Simulation summary

Formula & Space group & System & Functional & Remark & Result \\
\hline
LaN3O6 & R3m & C(N) center, 16.7% C & DFT-PBE & - & total magnetization of the cell 1 μ_B; maximum local spin moment 0.307 μ_B \\
FeB & Cmcm & (001) surface, 4.4 Å film & DFT-r2SCAN & - & DOS within ~0.2 eV of EF 0.667 states/eV per atom; spin polarization around the Fermi energy -66.17 %; maximum local spin moment 2.111 μ_B \\
ScInSi2O7 & C2 & Cd substituting for In, 1 in 4 & DFT-PBEsol & - & substitutional energy 3.03 eV \\
InAlN2(100) slab & Pna2_1 & 8.6 Å film & DFT-PBEsol & - & conduction band minimum below the vacuum level 4.33 eV \\
Sr2Ca2SnGe & Pmn21 & - & revTPSS & doubtful: it includes the strain energy of another functional's geometry & enthalpy of formation -0.69 eV/atom \\
MoSTe & R3m & sheet, 5 layers & SevenNet-0+D3(BJ) (machine-learned potential) & - & energy of cleavage 0.66 J/m^2 \\
MnRhP4 & P2/m & - & DFT-r2SCAN & - & enthalpy of formation -0.55 eV/atom \\
MnCo & Pm-3m & - & DFT (LDA) & - & DOS within ~0.2 eV of EF 1.064 states/eV per atom; mean Fermi speed 2.656 10⁵ m/s; spin polarization around the Fermi energy 77.80 %; maximum local spin moment 2.523 μ_B \\